Compound & System & Theory & Remark & Result \\
\hline
substitutional In on the Nb site in amorphous Ni60Nb40 & average over sites & PBEsol on r2SCAN geometries & not checked against measurements; a learned potential made the glass; only 2 sites gave a value & substitutional energy with respect to bulk indium and bulk niobium 0.19 eV \\
cubic Dy$_{2}$O$_{3}$ & substitutional palladium impurity at the dysprosium site, on the 8a site with 6 O neighbours at a mean 2.28 Å & G0W0@r2SCAN + r2SCAN relaxation energies & less sure for a partly filled d or f shell; a charge may not be stable; the host's gap may be too narrow; not converged with the cell's size; not checked against measurements & triple acceptor level (-2/-3) above Ev 4.26 eV \\
the aqueous cleavage of the Si-N bond of Si(OH)3-NHSiH3 (a cluster model of silicon nitride) by F⁻ & 2 further explicit waters, etchant at 1 mol/L, associative path & ωB97M-V/SMD//B3LYP-D4 & this method missed its lab check; ωB97M-V's Si-N barriers are far below those from measured etch rates & gas-phase electronic term ΔE‡_gas of the Gibbs energy of activation at 25 °C 64.4 kJ mol⁻¹; continuum solvation contribution to the Gibbs energy of activation at 25 °C -10.1 kJ mol⁻¹; ZPE contribution to ΔG‡ at 25 °C -7.5 kJ mol⁻¹; thermal enthalpy component of the free energy barrier at 25 °C -2.8 kJ mol⁻¹; −TΔS contribution to ΔG‡ at 25 °C 6.6 kJ mol⁻¹ \\
amorphous-phase WO3 & reaction W-O + HBr → W-Br + H-O of one molecule with one W-O bond, typical W–O site, d = 1.69 Å, attacked W coordinated by 5 O, leaving O coordinated by 1 W & r2SCAN+rVV10 & a learned potential made the glass; its cells are open ones, with large voids & ZPE correction to the energy of the reactant complex (relative to the isolated molecule and pristine glass) 0.03 eV \\